Simulation summary

1. unsupported 8-cation-layer (011) slab cleaved from ferroelectric o-HfO2 (Pca21), polar axis c, 1×2 cell, with 3 × (OH⁻ added on the positive face and H⁺ added on the negative face) per 74 Å² cell: r2SCAN+rVV10 (remark: not checked against measurements; it may have no barrier to the lower form; only metastable) fraction of the bulk polar displacement present at the slab centre, along the bulk polar direction 126 %, absolute in-plane polar displacement of the cations with respect to the anions at mid-film 0.221 Å, polar displacement of cations relative to anions at the film center, toward the positive surface 0.292 Å
2. unsupported 8-cation-layer (101) slab cleaved from ferroelectric o-Hf0.5Zr0.5O2 (Pca21), polar axis c, Hf and Zr in alternate planes, with 2 H2O taken up on each face and 1 × (H⁺ taken off on the positive face and H⁺ added on the negative face) per 37 Å² cell: r2SCAN+rVV10 (remark: not checked against measurements) fraction of the bulk polar displacement present at the slab centre, along the bulk polar direction 106 %, absolute in-plane polar displacement of the cations with respect to the anions at mid-film 0.212 Å, polar displacement of cations relative to anions at the film center, toward the positive surface 0.222 Å